Simulation summary

r²SCAN+U predicts that CdNiF6 (space group R-3) has an E_f of -1.93 eV per atom.
r²SCAN predicts that YTiTaO6 (space group P-31c) has an E_f of -3.45 eV per atom.
r²SCAN gives Hf2In4Ga (space group P4/mbm, no. 127) an E_f of -0.29 eV per atom.
r²SCAN predicts that LaPd4In2 (space group I4/mmm, no. 139) has an E_f of -0.76 eV per atom.
r²SCAN+rVV10 gives BaGeF4 (space group P4/nmm, no. 129) an E_f of -3.26 eV per atom.
r²SCAN+rVV10 gives BaGeAs2 (space group C2/c, no. 15) an E_f of -0.75 eV per atom.
r²SCAN predicts that Ba2Cu2Zn3 (space group C2/m, no. 12) has an E_f of -0.13 eV per atom.
r²SCAN predicts that Mg4PtSn (space group C2/c, no. 15) has an E_f of -0.43 eV per atom.
r²SCAN gives CeCo2P2 (space group I4/mmm, no. 139) an E_f of -1.02 eV per atom.
r²SCAN predicts that Cs2Pd3(P2O7)2 (space group Cmc21, no. 36) has an E_f of -1.94 eV per atom.
r²SCAN+rVV10 gives CsRb3Ag2P2 (space group Pm, no. 6) an E_f of -0.41 eV per atom.
r²SCAN+rVV10 predicts that Li3Ce3HfSe8 (space group R-3m, no. 166) has an E_f of -1.83 eV per atom.